Calculations on a Zn atom (neighbours O at 1.92, 1.97, 2.00 and 2.00 Å; nearest metal Zn at 3.17 Å; 3.14 Å from the defect) at an O vacancy holding one H (charge 0; as H on metal; the missing O was bonded to 2 In and 1 Ga; nearest metals Ga at 1.8 Å, In at 2.0 Å, In at 3.0 Å, Zn at 3.1 Å and In at 3.8 Å) in amorphous InGaZnO4 of low density (4.75 g/cm³) with r2SCAN (remark: a learned potential made the glass; this form is never the stable one in HSE06) yield a s-orbital spin population in the atom's PAW sphere of 0.002 electrons, a p spin population ρp inside the atom's PAW sphere of 0.002 electrons and a d-projected spin population within the atomic PAW sphere of 0.004 electrons.